GaInO3 II, substitutional scandium impurity at the gallium site, 1 out of 6 | GW (G0W0 from HSE06) | calculated maximum bandgap in the neighbourhood of the Fermi energy 4.094 eV | calculated E_gap (HOMO-LUMO) 4.094 eV [expt.: undoped GaInO3 (β-Ga2O3 type, C2/m): band gap 3.3 eV (approximate)]
Nb2WMo, (110) film, about 9 Å thick | DFT-HSE06 | electron work function 4.6 eV
AuBrCa2O2 [R-3m], (11-20) surface, 9.4 Å thin film | WC | VBM depth below vacuum 4.0 eV
AgAuCuSn, (010) surface slab, ≈9-Å-thick layer with the outermost Ag substituted by Pd, indices in the ordered crystal's lattice basis | DFT-PBEsol (remark: doubtful) | D(E) averaged from about 0.2 eV below to about 0.2 eV above EF 0.391 states/eV per atom
Ag2F8GaNi [Cmmm], substitutional cadmium impurity at the silver site, 1 out of 4 | DFT-r2SCAN | a 7.148 Å | b lattice parameter 7.325 Å | c 6.167 Å | average distance from the impurity site to the 6 nearest atoms 2.265 Å | volume change per atom -0.362 %
AgAsCs2 [Cmcm] | DFT-HSE06 (remark: doubtful: the result may have an error that comes from the set-up or the analysis) | bulk modulus K 13 GPa
Ag4Al3 [R3m], neutral silver interstitial, supercell of 28 atoms | DFT-r2SCAN (remark: doubtful) | D(E) averaged from about 0.4 eV below to about 0.4 eV above EF 0.239 states/eV per atom
GeTa [P2_13], (001) surface, 10.2 Å thin film | r2SCAN+SOC (remark: doubtful: it includes the strain energy of another functional's geometry) | E_surf 2.0 J/m^2
Mg2Ni2Sc3, (110) surface slab, ≈11-Å-thick layer with the outermost Mg substituted by In, indices in the ordered crystal's lattice basis | DFT (LDA) | electron work function 4.1 eV
1T-vanadium disulfide [P-3m1], substitutional iron impurity at the vanadium site, 25% Fe substitution | r2SCAN-L (remark: doubtful) | D(E) averaged from about 0.4 eV below to about 0.4 eV above EF 0.407 states/eV per atom | spin polarisation near the Fermi level 54.64 % | total spin magnetic moment of the cell 1.016 μB | maximum spin magnetic moment on a single atom 0.756 μB
Al2NiTa [P4/mmm] | DFT-PBEsol | bulk modulus K 170 GPa
HfNb6Mo2, (001) film, about 9 Å thick (on the ordered crystal's own axes), with Ta for the outermost Nb | DFT-PBEsol | average nearest-neighbour interatomic distance 2.684 Å | distance between the outermost atomic planes 7.769 Å | distance from a substituted site to the nearest host atom in the film 2.551 Å